Computed values

ordered In0.2Ga0.8P0.4Sb0.6 (I-4m2)
functional: MACE-MPA-0 (machine-learned potential)
remark: without LO-TO splitting
ω_max(Γ): 327 cm⁻¹

CsLiCdF6 (P312)
functional: MS0
formation energy: -1.90 eV per atom

Ga2 Sr1 Tb1 Zn2 (P-3m1)
functional: HISS
average DOS within approximately ±0.2 eV of the Fermi level: 0.294 states/eV per atom
DOS spin polarization near E_F: -0.93 %
largest single-site spin moment (m_max): 6.081 Bohr magnetons

Ag2 Sc1 Sn1 (P4/mmm)
functional: GGA-PBEsol
average DOS within approximately ±0.2 eV of the Fermi level: 0.592 states/eV per atom
Fermi-surface average of v_F: 5.176 10⁵ m/s
Voigt–Reuss–Hill shear modulus: 35.94 GPa
polycrystalline Young's modulus (Hill): 95.58 GPa
elastic tensor component C11: 130.0 GPa
elastic tensor component C12: 83.79 GPa

ordered HfTe0.5Se0.5S4 (P-1)
functional: rVV10
average electron effective mass: 0.20 m₀

NaH3N3C3O3Cl (R3m), (0001) in-plane biaxial strain of -1.5%
functional: r²SCAN
remark: without LO-TO splitting
ω_max(Γ): 3282 cm⁻¹

Au1 Mg1 Pd1 Zn1 (F-43m)
functional: MACE-MPA-0 (machine-learned potential)
formation energy: -0.54 eV per atom

ordered RbGaSi0.5Ge0.5 (P-6m2), (0001) in-plane biaxial strain of +1%
functional: DFT-LDA
remark: without LO-TO splitting
ω_max(Γ): 352 cm⁻¹

Au1 C2 Si1 V4 (P-6m2)
functional: r²SCAN
remark: doubtful: the average over energy may be far from the value at the Fermi level itself, and can even change the other way
average DOS within approximately ±0.2 eV of the Fermi level: 0.648 states/eV per atom

Al1 Mn2 Si2 (P-3m1)
functional: MACE-MPA-0 (machine-learned potential)
remark: not the ground state
elastic tensor component C44: 30.36 GPa
ν_VRH: 0.325
isotropic aggregate V_P: 6.502 km/s
aggregate shear-wave velocity V_S: 3.314 km/s
Debye temperature (elastic): 462.6 K

27R-silicon carbide, (0001) in-plane biaxial strain of -1.6%
functional: DFT-LDA
calculated minimum direct energy gap: 3.131 eV
experimental value: unstrained SiC (cubic, F-43m): smallest direct gap 6.0 eV (300 K)

H2 La2 S1 Se1 (P-3m1)
functional: GW (G0W0@HSE06)
calculated band gap: 3.49 eV

Au1 Cu2 (Immm), in the unit cell of Pd2Au
functional: AM05
average DOS within approximately ±0.2 eV of the Fermi level: 0.317 states/eV per atom
Fermi-surface average of v_F: 9.389 10⁵ m/s

Ga4AsBi3 (P-43m)
functional: HSE
average DOS within approximately ±0.2 eV of the Fermi level: 0.024 states/eV per atom
Voigt–Reuss–Hill shear modulus: 28.99 GPa
polycrystalline Young's modulus (Hill): 72.34 GPa
elastic tensor component C11: 75.41 GPa
elastic tensor component C12: 33.98 GPa
elastic tensor component C44: 36.31 GPa

As2 B3 Sb1 (Imm2), (010) in-plane biaxial strain of +1.2%
functional: r²SCAN
a-axis lattice constant: 3.536 Å
lattice parameter b: 10.45 Å
c: 5.009 Å
ρ: 5.457 g/cc
mean nearest-neighbor separation: 2.108 Å
minimum first-shell distance around B: 2.079 Å

Nb2WC2 (R3m)
functional: HSE
volume per atom: 12.2 Å3/atom